* tetragonal La₂Mn₂O₃Se₂ [I4/mmm, tetragonal], at 300 K: r2SCAN frequency below which heat is carried (50%) 89 cm-1, frequency below which heat is carried (90%) 357 cm-1
* monoclinic Cd₂Sn₂Sb₃P [C2, monoclinic], at 300 K: r2SCAN+rVV10 frequency below which heat is carried (50%) 24 cm-1, frequency below which heat is carried (90%) 68 cm-1
* triclinic Ca₅Ge₃O₁₁ [P1̄, triclinic], at 300 K: r2SCAN frequency below which heat is carried (50%) 58 cm-1, frequency below which heat is carried (90%) 206 cm-1
* BaGa2O4 [Cmc21], at 600 K: r2SCAN frequency below which heat is carried (50%) 43 cm-1, frequency below which heat is carried (90%) 162 cm-1
* orthorhombic SrCaMgSbAs [Cmc2₁, orthorhombic], at 600 K: r2SCAN+rVV10 frequency below which heat is carried (50%) 42 cm-1, frequency below which heat is carried (90%) 117 cm-1
* olivine-type calcium orthogermanate, at 600 K: r2SCAN frequency below which heat is carried (50%) 67 cm-1, frequency below which heat is carried (90%) 159 cm-1
* monoclinic Li₂ZnGeS₄ [Pc, monoclinic], at 600 K: r2SCAN frequency below which heat is carried (50%) 45 cm-1, frequency below which heat is carried (90%) 81 cm-1
* tetragonal AlVMoO₆ [P4₂nm, tetragonal], at 600 K: r2SCAN+U frequency below which heat is carried (50%) 96 cm-1, frequency below which heat is carried (90%) 300 cm-1
* cubic TmNiSb [F4̄3m, cubic], at 300 K: r2SCAN frequency below which heat is carried (50%) 69 cm-1, frequency below which heat is carried (90%) 147 cm-1
* TlPd3O4 [Fm-3m], at 600 K: r2SCAN frequency below which heat is carried (50%) 97 cm-1, frequency below which heat is carried (90%) 262 cm-1
* trigonal cesium hexachlorocerate(IV) [P3̄m1, trigonal], at 300 K: r2SCAN+rVV10 frequency below which heat is carried (50%) 33 cm-1, frequency below which heat is carried (90%) 243 cm-1
* tetragonal Ba₃FeSbO₇ [I4mm, tetragonal], at 600 K: r2SCAN+U frequency below which heat is carried (50%) 59 cm-1, frequency below which heat is carried (90%) 284 cm-1
* tetragonal MgInCrO₄ [P4₁22, tetragonal], at 300 K: r2SCAN+U frequency below which heat is carried (50%) 58 cm-1, frequency below which heat is carried (90%) 105 cm-1
* orthorhombic Sr₂Bi₂O₇ [Imma, orthorhombic], at 300 K: r2SCAN frequency below which heat is carried (50%) 42 cm-1, frequency below which heat is carried (90%) 227 cm-1
* rhombohedral cesium dichloroiodide [R3̄m, rhombohedral], at 300 K: r2SCAN+rVV10 frequency below which heat is carried (50%) 37 cm-1, frequency below which heat is carried (90%) 241 cm-1
* tetragonal Sr₃Cr₂O₆ [I4/mmm, tetragonal], at 600 K: r2SCAN+U frequency below which heat is carried (50%) 81 cm-1, frequency below which heat is carried (90%) 375 cm-1
* Ba2MnO4 [I4/mmm], at 600 K: r2SCAN+U frequency below which heat is carried (50%) 73 cm-1, frequency below which heat is carried (90%) 315 cm-1
* orthorhombic YTiO₃, at 300 K: r2SCAN+U frequency below which heat is carried (50%) 75 cm-1, frequency below which heat is carried (90%) 286 cm-1
* tetragonal Ca₈P₅Cl [I4̄, tetragonal], at 600 K: r2SCAN frequency below which heat is carried (50%) 58 cm-1, frequency below which heat is carried (90%) 226 cm-1
* orthorhombic La₂Te₄SeS [Amm2, orthorhombic], at 300 K: r2SCAN+rVV10 frequency below which heat is carried (50%) 67 cm-1, frequency below which heat is carried (90%) 118 cm-1
* Ba2CoTeO6 [Fm-3m], at 300 K: r2SCAN+U frequency below which heat is carried (50%) 73 cm-1, frequency below which heat is carried (90%) 214 cm-1
* triclinic AgSiF₆ [P1̄, triclinic], at 600 K: r2SCAN frequency below which heat is carried (50%) 53 cm-1, frequency below which heat is carried (90%) 468 cm-1
* tetragonal PtAlO₄ [I4₁md, tetragonal], at 600 K: r2SCAN frequency below which heat is carried (50%) 88 cm-1, frequency below which heat is carried (90%) 198 cm-1
* trigonal ordered Ge₀.₁₂₅Si₀.₈₇₅O₂ [P3₁21, trigonal], at 300 K: r2SCAN frequency below which heat is carried (50%) 57 cm-1, frequency below which heat is carried (90%) 194 cm-1
* orthorhombic HgCd₂Te₂Se [Cmc2₁, orthorhombic], at 300 K: r2SCAN+rVV10 frequency below which heat is carried (50%) 17 cm-1, frequency below which heat is carried (90%) 74 cm-1
* AgInGa4Te8 [C2], at 300 K: r2SCAN+rVV10 frequency below which heat is carried (50%) 25 cm-1, frequency below which heat is carried (90%) 52 cm-1
* hexagonal gallium telluride, at 600 K: r2SCAN+rVV10 frequency below which heat is carried (50%) 42 cm-1, frequency below which heat is carried (90%) 73 cm-1
* triclinic CuTaO₃F [P1̄, triclinic], at 300 K: r2SCAN frequency below which heat is carried (50%) 55 cm-1, frequency below which heat is carried (90%) 212 cm-1
* tetragonal RbNa₃Li₁₂Si₄O₁₆ [I4/m, tetragonal], at 600 K: r2SCAN frequency below which heat is carried (50%) 54 cm-1, frequency below which heat is carried (90%) 221 cm-1
* hexagonal ScGaO₃ [P6₃cm, hexagonal], at 600 K: r2SCAN frequency below which heat is carried (50%) 78 cm-1, frequency below which heat is carried (90%) 202 cm-1
* 6H-Ba₃CoSb₂O₉, at 300 K: r2SCAN+U frequency below which heat is carried (50%) 68 cm-1, frequency below which heat is carried (90%) 336 cm-1
* monoclinic Ca₂PtRhO₆ [C2/m, monoclinic], at 300 K: r2SCAN frequency below which heat is carried (50%) 101 cm-1, frequency below which heat is carried (90%) 248 cm-1